First-principles data

According to DFT-PBEsol, cubic titanium orthosilicate [F-43m] has a cell parameter a of 7.904 angstrom. At the PBE+D3(BJ) level, rhombohedral chromium cobalt oxide (CrCo3O8) [R-3m] shows a cell parameter a of 5.629 angstrom, a length of lattice vector c of 13.39 angstrom, a ρ of 4.838 g/cc, an average nearest-neighbor distance ⟨d_NN⟩ of 1.877 angstrom and a mean interlayer distance of 4.462 angstrom. At the DFT-r2SCAN level, a hydrogen-on-oxygen substitution in cubic gallium sesquioxide [Ia-3] (1/24 substitution) shows a cell parameter a of 9.313 angstrom, a ⟨d_NN⟩ (dopant site, 4-fold coordination) of 2.113 angstrom and a relative change in mean atomic volume of 1.582 %. At the DFT-PBEsol level, a rhenium-on-niobium substitution in rhombohedral potassium metaniobate [R3m] (1/7 substitution) shows a cell parameter a of 5.615 angstrom, a length of lattice vector c of 6.883 angstrom, a ⟨d_NN⟩ (dopant site, 6-fold coordination) of 1.922 angstrom and a relative change in mean atomic volume of -2.271 %.